Computed values

compound & symmetry & method & result \\
\hline
Al$_3$NiAg & P3m1, no. 156 & PBE & density of states within about 0.2 eV of the Fermi level 0.201 states/eV per atom; Drude plasma energy (mean over directions) 5.429 eV; Drude plasma energy (in the basal plane) 5.734 eV; Drude plasma energy (along c) 4.760 eV; resistivity times mean free path, ρλ (mean over directions) 15.75 10⁻¹⁶ Ω m²; resistivity times mean free path, ρλ (in the basal plane) 14.27 10⁻¹⁶ Ω m² \\
SnFeIr$_2$ & Fm-3m, no. 225 & PBEsol & density of states within about 0.2 eV of the Fermi level 1.453 states/eV per atom; mean Fermi velocity 1.734 10⁵ m/s; spin polarisation near the Fermi level -70.13 %; largest spin moment on one atom 2.985 μB \\